Calculated properties

PET-MAD-S 1.6 (machine-learned potential) predicts that Zn incorporated on the Ti sublattice (site 2 of 2) in C3Ti4 (space group R-3m, #166) (1 in 16) has a ΔE_sub of 2.12 eV.